Compound, Space group, Case, Theory, Result
PtAg, P4/mmm, -, r²SCAN, density 15.56 g/cm³; cohesive energy 4.26 eV/atom; states at Fermi level 0.513 per eV per atom
Co3 N1 Rh1, Pm-3m, -, r²SCAN, net moment 1.32 μB per atom
NbSeBr, P63mc, -, optB86b-vdW, calculated band gap of a free layer 1.10 eV
Ba8 Hf1 O24 Sn7, I4/mmm, "gap: G0W0, wavelength: 589, thickness: 500", G0W0 from r²SCAN, calculated band gap by G0W0 to which the spectrum is moved 3.69 eV
Au1 Pt1 Sc2, Fm-3m, -, r²SCAN, density 10.81 g/cm³; energy above competing phases 18 meV/atom; cohesive energy 5.36 eV/atom; states at Fermi level 0.61 per eV per atom
Pd8 Sb4 Y3, Fm-3m, -, r²SCAN, density 9.27 g/cm³; energy above competing phases 19 meV/atom; cohesive energy 4.57 eV/atom; states at Fermi level 0.56 per eV per atom
CaGeN2, I-42d, -, "a calculation of effective masses (r²SCAN on HSE06's structure, without spin-orbit coupling)", mean hole mass in r2SCAN 1.04 mₑ; density-of-states mass of the electrons 0.32 mₑ; electron mass in the lightest direction 0.29 mₑ; electron mass in the heaviest direction 0.35 mₑ; electrons' distance to the next band at their edge 1.29 eV; density-of-states mass of the holes 1.27 mₑ
Li2 N2 Ta1, P-3m1, -, r²SCAN+rVV10, density 8.09 g/cm³; energy above competing phases 112 meV/atom; cohesive energy 5.28 eV/atom; states at Fermi level 0.22 per eV per atom
Bi3 Cs2 Pd3, P-6m2, "wavelength: 633, thickness: 10", "r²SCAN+rVV10, from the optical spectrum", plasma energy of the free electrons 2.68 eV
Cu4 Sc3 Zr1, Im-3m, -, r²SCAN, energy of formation -0.22 eV per atom
Fe1 Nb4 Si1, P4/mcc, "wavelength: 633, thickness: 200", "r²SCAN, from the optical spectrum", plasma energy of the free electrons 2.00 eV
Li2Si3O7, Pbcm, -, r²SCAN+rVV10, net moment 0.00 μB per atom